Calculated properties

## sapphire (Al₂O₃), Pd on the Al site, charge 0, spin 1/2, about C1 symmetry, nucleus: Al with 6 O at 1.85 to 1.98 Å, 2.81 Å from the atom with the most spin
DD-PBE0 on HSE06 geometries results
remark: the isotropic part lacks core polarization
a_iso(²⁷Al): -5.10 MHz
b(²⁷Al) = (A_∥ − A_iso)/2: 0.62 MHz

## 2H-AlN, defect pair of Ca on the Al site and Ge on the Al site, charge -1, spin 1/2, about C1 symmetry, nucleus: Al with 4 N at 1.81 to 1.92 Å, 3.28 Å from the atom with the most spin
PBEsol on HSE06 geometries results
remark: this charge is never the stable one; the isotropic part lacks core polarization
a_iso(²⁷Al): 19.6 MHz
b(²⁷Al) = (A_∥ − A_iso)/2: 1.46 MHz